Computed values

the reaction CH3C(CH2)O* → CH2C(CH2)O* + H* on Ru(10-15) was studied in rev-vdW-DF2, where its stretched C-H bond length in the TS geometry (bond breaking) equals 1.48 Å, its transition-state imaginary-mode wavenumber with immobile slab atoms, sign dropped equals 711 1/cm, its q_ads(TS), net Bader charge equals -0.54 e and its ΔZPE‡ (forward) equals -0.14 eV. Within rev-vdW-DF2, the reaction Ru(chd)* → Ru(cyclo[CH2CHCHCHCHCH])* + H* on Ru/Si-terminated CsCl-type RuSi(110) (chd: 1,3-cyclohexadiene) (remark: the barrier may be too low, as DFT didn't follow the whole path) is found to have a stretched C-H bond length in the TS geometry (bond breaking) of 1.46 Å, a transition-state imaginary-mode wavenumber with immobile slab atoms, sign dropped of 645 1/cm, a q_ads(TS), net Bader charge of -0.01 e and a ΔZPE‡ (forward) of -0.14 eV. Within rev-vdW-DF2, the reaction Ti(N(CH3)2)2Cl2* → Ti(CH3NCH2)(N(CH3)2)Cl2* + H* on Al-terminated Al3Ti(110) is found to have a stretched C-H bond length in the TS geometry (bond breaking) of 1.63 Å, a transition-state imaginary-mode wavenumber with immobile slab atoms, sign dropped of 1303 1/cm, a q_ads(TS), net Bader charge of -2.45 e and a ΔZPE‡ (forward) of -0.21 eV. the bond-breaking step that turns adsorbed C2H4 into adsorbed CH2CH plus hydrogen adatom on Co/Si-terminated CoSi2(110) was studied in rev-vdW-DF2, where its stretched C-H bond length in the TS geometry (bond breaking) equals 1.46 Å, its transition-state imaginary-mode wavenumber with immobile slab atoms, sign dropped equals 794 1/cm, its q_ads(TS), net Bader charge equals -1.08 e and its ΔZPE‡ (forward) equals -0.14 eV. Within rev-vdW-DF2, the reaction Ir(Me-amd)(CO)2* + O* → Ir(CH3NC(CH3)NCH2)(CO)2* + OH* on Ir(111) (Me-amd: N,N'-dimethylacetamidinate) is found to have a stretched C-H bond length in the TS geometry (bond breaking) of 1.44 Å, a H–O distance in the transition state, forming bond of 1.16 Å, a transition-state imaginary-mode wavenumber with immobile slab atoms, sign dropped of 1136 1/cm, a q_ads(TS), net Bader charge of -0.49 e and a ΔZPE‡ (forward) of -0.17 eV. the reaction cyclo[C(CC)CHCH(O)CHCHCH]* + O* → cyclo[C(CC)CCH(O)CHCHCH]* + OH* on Mo(111) was studied in rev-vdW-DF2, where its stretched C-H bond length in the TS geometry (bond breaking) equals 1.40 Å, its H–O distance in the transition state, forming bond equals 1.24 Å, its transition-state imaginary-mode wavenumber with immobile slab atoms, sign dropped equals 1381 1/cm, its q_ads(TS), net Bader charge equals -3.23 e and its ΔZPE‡ (forward) equals -0.11 eV. the reaction Ti(CH3)* → Ti(CH2)* + H* on Si-terminated C49-TiSi2(021) (axes a < c < b) was studied in rev-vdW-DF2 (remark: the barrier may be too low, as DFT didn't follow the whole path), where its stretched C-H bond length in the TS geometry (bond breaking) equals 1.55 Å, its transition-state imaginary-mode wavenumber with immobile slab atoms, sign dropped equals 991 1/cm, its q_ads(TS), net Bader charge equals 0.04 e and its ΔZPE‡ (forward) equals -0.13 eV. Within rev-vdW-DF2, the surface step CH3C(C)CH2* + O* → CH3C(C)CH* + OH* on the (110) face of tungsten is found to have a stretched C-H bond length in the TS geometry (bond breaking) of 1.52 Å, a H–O distance in the transition state, forming bond of 1.20 Å, a transition-state imaginary-mode wavenumber with immobile slab atoms, sign dropped of 1275 1/cm, a q_ads(TS), net Bader charge of -2.16 e and a ΔZPE‡ (forward) of -0.10 eV. Within rev-vdW-DF2, the surface step CH2CO* + O* → CHCO* + OH* on the (111) face of nickel is found to have a stretched C-H bond length in the TS geometry (bond breaking) of 1.45 Å, a H–O distance in the transition state, forming bond of 1.25 Å, a transition-state imaginary-mode wavenumber with immobile slab atoms, sign dropped of 1556 1/cm, a q_ads(TS), net Bader charge of -1.31 e and a ΔZPE‡ (forward) of -0.15 eV. the bond-breaking step that turns adsorbed CH3CH2CHC into adsorbed CH3CHCHC plus hydrogen adatom on Al/Rh-terminated RhAl(110) was studied in rev-vdW-DF2, where its stretched C-H bond length in the TS geometry (bond breaking) equals 1.71 Å, its transition-state imaginary-mode wavenumber with immobile slab atoms, sign dropped equals 526 1/cm, its q_ads(TS), net Bader charge equals -0.75 e and its ΔZPE‡ (forward) equals -0.19 eV. the surface step CH3C(O)CHCHCHCH* + O* → CH2C(O)CHCHCHCH* + OH* on the (111) face of rhodium was studied in rev-vdW-DF2 (remark: the barrier may be too low, as DFT didn't follow the whole path), where its stretched C-H bond length in the TS geometry (bond breaking) equals 1.59 Å, its H–O distance in the transition state, forming bond equals 1.10 Å, its transition-state imaginary-mode wavenumber with immobile slab atoms, sign dropped equals 319 1/cm, its q_ads(TS), net Bader charge equals -1.20 e and its ΔZPE‡ (forward) equals -0.13 eV. the bond-breaking step that turns adsorbed CH2CCHCCH2 into adsorbed CH2CCHCCH plus hydrogen adatom on Ni/Si-terminated NiSi(111) was studied in rev-vdW-DF2 (remark: the surface itself rearranges), where its stretched C-H bond length in the TS geometry (bond breaking) equals 1.66 Å, its transition-state imaginary-mode wavenumber with immobile slab atoms, sign dropped equals 883 1/cm, its q_ads(TS), net Bader charge equals -3.04 e and its ΔZPE‡ (forward) equals -0.12 eV. Within rev-vdW-DF2, CH3CHCH3* → CH3CCH3* + H* on the Si-terminated tetragonal WSi2(112) surface (remark: the barrier may be too low, as DFT didn't follow the whole path) is found to have a stretched C-H bond length in the TS geometry (bond breaking) of 1.94 Å, a transition-state imaginary-mode wavenumber with immobile slab atoms, sign dropped of 447 1/cm, a q_ads(TS), net Bader charge of -1.10 e and a ΔZPE‡ (forward) of -0.17 eV. Within rev-vdW-DF2, CH2C* ⟶ CHC* + H* at the Ni-terminated (100) facet of δ-phase Ni2Si (lattice constants b < a < c) is found to have a stretched C-H bond length in the TS geometry (bond breaking) of 1.68 Å, a transition-state imaginary-mode wavenumber with immobile slab atoms, sign dropped of 653 1/cm, a q_ads(TS), net Bader charge of -0.51 e and a ΔZPE‡ (forward) of -0.16 eV. the reaction MoH2Cp2* → MoH2(cyclo[CCHCHCHCH])(Cp)* + H* on Si-terminated tetragonal MoSi2(112) precovered with 15.7 Si per nm² (lateral cell area: 1.65 nm²) was studied in rev-vdW-DF2 (remark: the barrier may be far too high, as the path may not begin at the reactant's lowest pose; the surface itself rearranges; the layer rearranges into a lower form than its reference; the search may have missed a lower arrangement of the layer; the layer is metastable), where its stretched C-H bond length in the TS geometry (bond breaking) equals 1.46 Å, its transition-state imaginary-mode wavenumber with immobile slab atoms, sign dropped equals 1024 1/cm, its q_ads(TS), net Bader charge equals -0.77 e and its ΔZPE‡ (forward) equals -0.28 eV. the reaction CH2C(CH2)O* → CH2C(CH)O* + H* on Cu(111) was studied in rev-vdW-DF2, where its stretched C-H bond length in the TS geometry (bond breaking) equals 1.88 Å, its transition-state imaginary-mode wavenumber with immobile slab atoms, sign dropped equals 962 1/cm, its q_ads(TS), net Bader charge equals -1.02 e and its ΔZPE‡ (forward) equals -0.19 eV.